Simulation summary

DFT (PBEsol) run on rhombohedral C₄CrNb₂Zr in R3m, no. 160 finished: lattice constant a = 3.147 Å, lattice constant c = 30.05 Å, density = 7.288 g/cm³, mean distance to the nearest neighbour = 2.182 Å, shortest distance between two atoms = 2.102 Å
GAM run on hexagonal Bi₂S₆Ta₃ in P6₃/mcm, no. 193 finished: density of states within about 0.4 eV of the Fermi level = 0.379 states/eV per atom